Compound & Space group & System & Theory & Remark & Result & lab value \\
\hline
TaNbN$_{2}$ & Cm, #8 & +2.4% uniaxial strain along [001], other dimensions held & DFT-LDA & doubtful & strain energy 10.43 meV/atom & - \\
orthorhombic ZnGeN$_{2}$ & - & - & GLLB-SC & - & calculated E$_{g}$ 2.70 eV & band gap = 3.2 eV \\